DFT results

an O vacancy near the interface of SiO2 on 4H-SiC(11-20) (4.9 Å into the amorphous SiO2 from interface 1, at a site bonded to 2 Si) was studied in DFT-r2SCAN (remark: one site in one model; a metastable level in HSE06; the same calculation in HSE06 missed its lab check), where its +1/0 CTL referenced to the 4H-SiC VBM equals 0.31 eV.